Simulation summary

crystal	symmetry	functional	remark	energy of mixing from ScCo3B2 and ScNi3B2 in the P6/mmm structure [meV/atom]
B4 Co1 Ni5 Sc2	Cmmm	PBEsol	doubtful: the cell and its end members may not have kept one structure	-9.969